Simulation summary

Task: estimate the GGA-PBEsol result for monoclinic PtNi3GeSi3 [Pm] (ε_[100] = +1.5%, uniaxial).
Answer: maximum distance from Ge to its first-shell neighbors 2.572 angstrom and average transverse strain -0.469 %

Q: What does GGA-PBE give for orthorhombic InBPAs [Pmm2] (remark: doubtful)?
A: The density of states within about 0.2 eV of the Fermi energy is 0.083 states/eV per atom.

Task: estimate the revTPSS result for MnFe2Pt [Pmm2] (+3% uniaxial strain along [010]).
Answer: density of states within about 0.2 eV of the Fermi energy 0.651 states/eV per atom, spin polarization near the Fermi level -38.00 % and maximum spin magnetic moment on a single atom 3.458 μ_B

Task: estimate the PBE+D3(BJ) result for orthorhombic Mo3ReS8 [Pmm2] (ε_[010] = +1%, uniaxial).
Answer: density of states within about 0.4 eV of the Fermi energy 0.240 states/eV per atom

Task: estimate the GGA-PBEsol result for Cu2AgAl2 [R-3m].
Answer: ρλ figure of merit for c-axis transport 10.64 10⁻¹⁶ Ω m²

Task: estimate the DFT-LDA result for Sn2CGe [Pmm2].
Answer: mean atomic volume 20.2 Å3/atom

Task: estimate the GGA-PBE result for rhombohedral MgFeO2 [R-3m] ((0001) in-plane biaxial strain of -1.6%).
Answer: density of states within about 0.2 eV of the Fermi energy 0.380 states/eV per atom, mean magnitude of the group velocity on the Fermi surface 2.018 10⁵ m/s, spin polarization near the Fermi level -100 % and maximum spin magnetic moment on a single atom 3.548 μ_B

Task: estimate the GGA-PBE result for rock-salt HfB [Fm-3m] (remark: without LO-TO splitting).
Answer: maximum zone-center phonon frequency (no LO-TO splitting) 456 cm⁻¹